PbTi2O5 (#59); r2SCAN; bandgap pressure coefficient α_P -141 meV/GPa; theoretical band gap volume deformation potential 4.13 eV; theoretical dE_g^dir/d ln V 3.47 eV; bulk modulus 29.3 GPa
Ba2SnSbTe5 (#36); r²SCAN+rVV10; N_5d(E_F) of Ba in states/(eV·Ba atom) 0.081; N_5s(E_F) of Sn in states/(eV·Sn atom) 0.34; N_5p(E_F) of Sn in states/(eV·Sn atom) 0.093; N_5s(E_F) of Sb in states/(eV·Sb atom) 0.011; N_5p(E_F) of Sb in states/(eV·Sb atom) 0.43; N_5s(E_F) of Te in states/(eV·Te atom) 0.019
LaPd2Ga (#62); r2SCAN; elastic stiffness constant C11 118 GPa; elastic stiffness constant C12 89.6 GPa; elastic stiffness constant C13 80.8 GPa; elastic stiffness constant C22 168 GPa; elastic stiffness constant C23 79.2 GPa; elastic stiffness constant C33 127 GPa
Sr2Ca4Bi3F2 (#139); r²SCAN+rVV10; CIELAB lightness L* 62; CIELAB a* -5; b* value -7; CIELAB chroma 8
Fe4CoRh (#12); r2SCAN; bulk modulus K 195 GPa
Sc3Ga2 (#127); r2SCAN; resistivity–mean free path product along the worst axis 40.3 ×10⁻¹⁶ Ω m²
C8H6Br2O4 (#14); r²SCAN+rVV10; electron effective mass along [010] 2.2 m0; effective mass of electrons along the crystallographic c axis 5.3 m0
NaMg2AlTe4 (#31); r²SCAN+rVV10; ΔE_f -0.90 eV per atom
Rb3Bi2Cl6F3 (#164); r²SCAN+rVV10; magnitude of e²qQ/h at the Cl site 19.1 MHz; position of the highest-frequency peak in the chlorine NQR spectrum 9.54 MHz; electric field gradient (EFG) V_zz at fluorine nuclei 6.54 ×10²¹ V/m²; quadrupole asymmetry parameter for fluorine 0.07
La3Pd2Zn2Si4 (Immm); r2SCAN; real part of the dielectric function at 633 nm 8.1; imaginary part of the dielectric function at 633 nm 16
ordered LaTe0.75S0.25 (#65); r²SCAN+rVV10; unscreened Drude plasma frequency ħω_p 2.44 eV; lowest principal unscreened plasma frequency 1.85 eV; lowest bulk plasmon energy 10.72 eV; opaque-surface solar absorptance α_sol 54 %; daylight transmittance of a 10 nm film 72 %; spectral width of the hyperbolic regime 0.00 eV
Bi2NiTeO8 (#65); r²SCAN+U; tellurium 5s occupation number per atom 0.7; occupied Te 5s band centre relative to E_F -10.86 eV; tellurium 5p occupation number per atom 1.3; occupied Te 5p band centre relative to E_F -6.60 eV; oxygen 2p occupation number per atom 5.0; occupied O 2p band centre relative to E_F -3.73 eV
Ce5ThP6 (C2/m); r2SCAN; cell volume per atom 26.0 Å3/atom
C11H16BrClNOPt (#2); r²SCAN+rVV10; ΔE_f -0.16 eV per atom
Ca2Ir12P7 (#147); r2SCAN; 450 nm reflectance 48 %; 550 nm reflectance 47 %; 633 nm reflectance 47 %; 650 nm reflectance 47 %
La3Zn2Ga4 (C2/m); r2SCAN; 450 nm reflectance 47 %; 550 nm reflectance 46 %; 633 nm reflectance 46 %; 650 nm reflectance 45 %